{"compound": "2H-ZnS", "system": "ε_biax = +1% in the (101̄0) plane", "method": "GGA-PBEsol", "energy relative to the unstrained cell [meV/atom]": 1.182, "mean in-plane stress, positive in tension [GPa]": 1.380}
{"compound": "BeSrSbH", "space_group": "P3m1", "system": "-3% [0001] uniaxial strain", "method": "GGA-PBEsol", "energy relative to the unstrained cell [meV/atom]": 3.818, "uniaxial stress, positive in tension [GPa]": -2.181}
{"compound": "InCdTi₁₀", "space_group": "C2/m", "system": "-2% [100] uniaxial strain", "method": "PET-OMAD-S (machine-learned potential)", "remark": "doubtful: it relaxed to a cell whose proportions differ from the given one's by over 8%", "energy relative to the unstrained cell [meV/atom]": 0.605, "uniaxial stress, positive in tension [GPa]": -0.576}
{"compound": "gamma-Ge₃N₄", "space_group": "Fd3̄m", "system": "+2% [001] uniaxial strain", "method": "r²SCAN", "energy relative to the unstrained cell [meV/atom]": 3.682, "uniaxial stress, positive in tension [GPa]": 5.949}
{"compound": "Ga₂CS", "space_group": "I4̄2d", "system": "(100) biaxial strain, ε∥ = -3.6%, ε⊥ = 0", "method": "r²SCAN", "remark": "doubtful: two programs disagree under PBEsol", "energy relative to the unstrained cell [meV/atom]": 36.77}
{"compound": "Cs2CdS2", "space_group": "Ibam", "system": "-1.6% biaxial strain in the (010) plane", "method": "r²SCAN", "energy relative to the unstrained cell [meV/atom]": 2.393, "mean in-plane stress, positive in tension [GPa]": -0.692}
{"compound": "Al₂InP₃", "space_group": "I4̄m2", "system": "ε_biax = -1% in the (001) plane", "method": "PET-OMat-S (machine-learned potential)", "energy relative to the unstrained cell [meV/atom]": 1.602, "mean in-plane stress, positive in tension [GPa]": -1.152}
{"compound": "SnCdPb₂Se₄", "space_group": "R3m", "system": "+1.6% [0001] uniaxial strain", "method": "MACE-MPA-0 (machine-learned potential)", "energy relative to the unstrained cell [meV/atom]": 0.897, "uniaxial stress, positive in tension [GPa]": 0.654}
{"compound": "rhombohedral WS₂", "system": "+2.4% [112̄0] uniaxial strain", "method": "rev-vdW-DF2", "energy relative to the unstrained cell [meV/atom]": 6.552, "uniaxial stress, positive in tension [GPa]": 4.944}
{"compound": "Al₂PSb", "space_group": "P3m1", "system": "-1.5% [112̄0] uniaxial strain", "method": "PET-OMat-S (machine-learned potential)", "energy relative to the unstrained cell [meV/atom]": 1.617, "uniaxial stress, positive in tension [GPa]": -1.379}
{"compound": "TiCs₂Br₅I", "space_group": "I4mm", "system": "ε_biax = +1% in the (110) plane", "method": "optPBE-vdW", "energy relative to the unstrained cell [meV/atom]": 0.247, "mean in-plane stress, positive in tension [GPa]": 0.157}
{"compound": "TlMgRbF₄", "space_group": "I4mm", "system": "(001) biaxial strain, ε∥ = +2.4%, ε⊥ = 0", "method": "PET-OMat-S (machine-learned potential)", "energy relative to the unstrained cell [meV/atom]": 5.696, "mean in-plane stress, positive in tension [GPa]": 2.063}
{"compound": "AlGaN₂", "space_group": "Pmn2₁", "system": "ε_biax = -1.5% in the (001) plane", "method": "GGA-PBEsol", "energy relative to the unstrained cell [meV/atom]": 7.440, "mean in-plane stress, positive in tension [GPa]": -7.014}
{"compound": "LuAgSSe", "space_group": "R-3m", "system": "+3% biaxial strain in the (11-20) plane, other dimensions held", "method": "GGA-PBEsol", "energy relative to the unstrained cell [meV/atom]": 17.46, "mean in-plane stress, positive in tension [GPa]": 4.020}
{"compound": "diamond (C)", "system": "ε_biax = +2.4% in the (110) plane", "method": "PET-OMAD-S (machine-learned potential)", "energy relative to the unstrained cell [meV/atom]": 22.53, "mean in-plane stress, positive in tension [GPa]": 25.82}
{"compound": "TaGaO₄", "space_group": "Cmmm", "system": "+2% [010] uniaxial strain", "method": "vdW-DF2", "energy relative to the unstrained cell [meV/atom]": 2.394, "uniaxial stress, positive in tension [GPa]": 3.366}
{"compound": "marcasite-type RuAs₂", "space_group": "Pnnm", "system": "+2% [001] uniaxial strain", "method": "PET-OMat-S+D3(BJ) (machine-learned potential)", "energy relative to the unstrained cell [meV/atom]": 4.184, "uniaxial stress, positive in tension [GPa]": 3.906}
{"compound": "Y₂C₃N₆", "space_group": "C2/m", "system": "(001) biaxial strain, ε∥ = -4.5%, ε⊥ = 0", "method": "r²SCAN", "energy relative to the unstrained cell [meV/atom]": 36.57, "mean in-plane stress, positive in tension [GPa]": -11.26}
{"compound": "GeSn₆C", "space_group": "P3m1", "system": "(0001) biaxial strain, ε∥ = +2.4%, ε⊥ = 0", "method": "GFN1-xTB (tight binding)", "energy relative to the unstrained cell [meV/atom]": 11.99, "mean in-plane stress, positive in tension [GPa]": 2.910}
{"compound": "rock-salt SnTe", "system": "+2% [110] uniaxial strain", "method": "r²SCAN", "energy relative to the unstrained cell [meV/atom]": 2.261, "uniaxial stress, positive in tension [GPa]": 1.122}
{"compound": "AlGa₄As₃Sb₂", "space_group": "R3m", "system": "ε_biax = -1.2% in the (101̄0) plane", "method": "GGA-PBEsol", "energy relative to the unstrained cell [meV/atom]": 2.394, "mean in-plane stress, positive in tension [GPa]": -1.414}
{"compound": "PtRb₂Se₂", "space_group": "Immm", "system": "ε_biax = +2.4% in the (100) plane", "method": "PET-OMat-S (machine-learned potential)", "energy relative to the unstrained cell [meV/atom]": 5.220, "mean in-plane stress, positive in tension [GPa]": 1.095}
{"compound": "cubic AlNaCs₂F₆", "system": "ε_biax = -1% in the (001) plane", "method": "r²SCAN", "energy relative to the unstrained cell [meV/atom]": 0.435, "mean in-plane stress, positive in tension [GPa]": -0.442}
{"compound": "NiGe", "space_group": "P4/nmm", "system": "ε_biax = -3% in the (110) plane", "method": "PET-MAD-S 1.6 (machine-learned potential)", "energy relative to the unstrained cell [meV/atom]": 25.98, "mean in-plane stress, positive in tension [GPa]": -11.54}